DFT results

Ba2F2O2Zn (space group I4/mmm) by DFT-r2SCAN (remark: has imaginary modes) => most imaginary phonon frequency -66 cm-1, highest phonon frequency 604 cm-1, highest longitudinal phonon frequency at gamma 543 cm-1
C14 Mn2Ti by DFT-r2SCAN => rms displacement along one axis at 0 K (Ti) 0.042 Å, rms displacement along one axis at 0 K (Mn) 0.040 Å
La2LiO6V (space group P-1), at a temperature of 600 K by DFT-r2SCAN => lattice thermal conductivity within one 100 nm grain (a) 2.5 W/(m K), lattice thermal conductivity within one 100 nm grain (b) 2.4 W/(m K), lattice thermal conductivity within one 100 nm grain (c) 1.3 W/(m K)
SnTe4Y2 (space group C2/m), n-type carriers by HSE06 + SOC => Seebeck coefficient at 900 K (doping 1e+18 per cm³) -433 μV/K, Seebeck coefficient at 900 K (doping 1e+19 per cm³) -442 μV/K, Seebeck coefficient at 900 K (doping 1e+20 per cm³) -252 μV/K, Seebeck coefficient at 900 K (doping 1e+21 per cm³) -85 μV/K
GaAlO3 (space group R32), O 1s core level by DFT-HSE06 => binding energy from the valence band top 526.99 eV
GaInN2 (space group I-42d) by DFT-r2SCAN => thermal expansion at 300 K (a) 3.8 ppm/K, thermal expansion at 300 K (b) 3.8 ppm/K, thermal expansion at 300 K (c) 4.2 ppm/K
Cr5CsS8 (space group C2/m), at a temperature of 600 K by DFT-r2SCAN => lattice thermal conductivity (a) 2.1 W/(m K), lattice thermal conductivity (b) 6.2 W/(m K), lattice thermal conductivity (c) 1.8 W/(m K)
Ba2MnB6O12 (space group R-3) by DFT-HSE06 => electronic permittivity 2.82, refractive index 1.68, birefringence 0.117, reflectance below the gap 0.064, electronic polarisability 22.3 Å³ per formula unit